First-principles data

[PBEsol] Sn2Rh in Cmce, +2% (010) biaxial strain, out-of-plane dimension fixed: electronic DOS in a window of about ±0.4 eV centered on the Fermi energy = 0.395 states/eV per atom, ΔE vs. the undeformed cell = 12.89 meV/atom, average in-plane stress (tensile positive) = 4.864 GPa
[r2SCAN+D3(BJ)] PN9 in R-3: direction-averaged hole mass m_h (harmonic mean) = 4.388 m₀
[WC] Cu2MgCaSb2 in P-3m1: electronic DOS in a window of about ±0.2 eV centered on the Fermi energy = 0.102 states/eV per atom
[PBEsol] RbK2Cu3As2 in R-3m: calculated VBM–CBM gap = 1.1 eV
[LDA] AgCu3 in P6_3/mmc (remark: doubtful: it includes the strain energy of another functional's geometry): formation enthalpy = 0.1 eV/atom
[PBEsol] PtSn3S7Te in R3m, +1% uniaxial strain parallel to [0001]: calculated direct band gap = 0.356 eV
[r2SCAN+rVV10] Hf2TiPtSe8 in P2/m, at 2 GPa (remark: doubtful: the average over energy may be far from the value at the Fermi level itself, and can even change the other way): electronic DOS in a window of about ±0.4 eV centered on the Fermi energy = 0.170 states/eV per atom
[r2SCAN] Zn2Ge2PAs3 in P1, -1% uniaxial strain parallel to [100]: atomic volume = 22 Å³/atom